First-principles data

hydroxylated ($\bar{1}$11) surface of monoclinic HfO$_{2}$ with 2.3 terminal and 2.3 bridging OH groups per nm², surface Hf atom (bonded to 6 O, and to O of the adsorbate; 1.5 Å below the adsorbate-free surface's top heavy atom; one of 2 alike) beside intact adsorbed Hf(OtBu)4, coverage 0.57 × 10¹⁴ cm⁻² / r²SCAN ΔSCF on r²SCAN+rVV10 geometries (remark: its lab check passed, but had no case like this; less sure for a transition metal in a compound) / ΔE$_{B}$(Hf 4f7/2) relative to the substrate line -0.01 eV / Hf 4f7/2 CLS in the initial-state approximation, relative to the substrate peak -0.07 eV / Hf 4f7/2 core-level shift from the substrate line (final-state part only) 0.06 eV